Calculated properties

[r2SCAN+rVV10] clean Ru(0001), reaction [C6H5S]* + HfCp(NMe2)3 → NMe2* + [C6H5S]Hf(C5H5)(NMe2)2* (HfCp(NMe2)3 = (cyclopentadienyl)tris(dimethylamido)hafnium) at a full inhibitor layer of benzenethiol (bound by PhSH → C6H5S* + ½ H2; 1.9 per nm²), 1.57 nm² supercell (remark: an unconfirmed saddle): Bader charge of the reacting Ru atom at the transition state = 0.10 e, Bader charge of the reacting S atom at the transition state = -0.40 e, Bader charge of the reacting Hf atom at the transition state = 2.32 e, Bader charge of the reacting N atom at the transition state = -1.14 e